Calculated properties

- ordered CaTe0.25Se0.75 (R-3m): TASK hole mass (harmonic mean over directions) 0.567 m_e
- KNbS2 (P-6m2): GGA-PBEsol hole mass (harmonic mean over directions) 0.491 m_e, shear modulus (Hill average) 49.39 GPa, Young's modulus (Hill average) 122.4 GPa, elastic constant C11 147.9 GPa, elastic constant C12 51.27 GPa
- LaSeF (P-6m2): r²SCAN hole mass (harmonic mean over directions) 0.570 m_e, shear modulus (Hill average) 43.14 GPa, Young's modulus (Hill average) 110.9 GPa, elastic constant C11 168.8 GPa, elastic constant C12 88.47 GPa
- ordered Mg1.5Zn0.5SnO4 (R-3m): r²SCAN (remark: doubtful) hole mass (harmonic mean over directions) 1.914 m_e
- Cu2AlGaI8 (C2): DFT-LDA (remark: doubtful) hole mass (harmonic mean over directions) 1.557 m_e
- ordered In0.5Ga0.25Al0.25Sb (I-4): SCAN (remark: doubtful: the gap is so narrow that the bands may be inverted) hole mass (harmonic mean over directions) 0.039 m_e
- Hg3In3AsP2Se3 (Cm): HSE hole mass (harmonic mean over directions) 0.133 m_e, energy of mixing from HgInAsSe and HgInPSe in the R3m structure -0.203 meV/atom
- CdSnO3 (R-3c): optB86b-vdW hole mass (harmonic mean over directions) 2.078 m_e
- ordered CuZn0.5Cd0.5VO4 (C2/m): r2SCAN+D3(BJ) hole mass (harmonic mean over directions) 1.753 m_e, highest zone-centre vibration of the computed cell 847.3 cm⁻¹, energy of mixing from CuCdVO4 and CuZnVO4 in the Cmcm structure 0.106 meV/atom
- Rb2HOCl (P2_1/m): DFT-LDA (remark: doubtful) hole mass (harmonic mean over directions) 2.872 m_e
- BeAg2GeS4 (I-4): DFT-LDA (remark: doubtful) hole mass (harmonic mean over directions) 0.522 m_e
- CsScSeTe (R3m): GGA-PBEsol hole mass (harmonic mean over directions) 0.309 m_e, shear modulus (Hill average) 21.82 GPa, Young's modulus (Hill average) 54.67 GPa, elastic constant C11 63.28 GPa, elastic constant C12 18.88 GPa
- K2Na2Cu4Te3Se (Cm): GGA-PBEsol (remark: doubtful: the gap is so narrow that the bands may be inverted) hole mass (harmonic mean over directions) 0.148 m_e
- MgAg2SnS4 (I-4): vdW-DF-cx hole mass (harmonic mean over directions) 0.379 m_e
- SbPO4 (Cmcm): r2SCAN+rVV10 (remark: doubtful) hole mass (harmonic mean over directions) 0.652 m_e
- TiAsPS6 (R3): r2SCAN+D3(BJ) hole mass (harmonic mean over directions) 1.308 m_e, highest zone-centre vibration of the computed cell 559.9 cm⁻¹, energy of mixing from TiP2S6 and TiAs2S6 in the R3 structure 4.351 meV/atom
- ZnCd3O2S2 (C2): r2SCAN+D3(BJ) hole mass (harmonic mean over directions) 0.354 m_e, energy of mixing from Cd2OS and Zn2OS in the I-42d structure -0.979 meV/atom
- CdAt2 (P4_2/nmc): HLE17 (remark: doubtful) hole mass (harmonic mean over directions) 0.913 m_e
- ordered Mg0.5Zn0.5S0.75Te0.25 (P3m1): r²SCAN hole mass (harmonic mean over directions) 0.456 m_e
- SrCd2F6 (P-31m): optB88-vdW hole mass (harmonic mean over directions) 3.469 m_e
- LuScAu2O6 (P2/m): r²SCAN (remark: doubtful) hole mass (harmonic mean over directions) 0.934 m_e
- PtSiS (Pca21): GLLB-SC hole mass (harmonic mean over directions) 0.409 m_e
- CdGe2I6 (C2/m): SCAN+rVV10 hole mass (harmonic mean over directions) 1.033 m_e
- GaVO4 (Fd-3m): AK13 hole mass (harmonic mean over directions) 2.335 m_e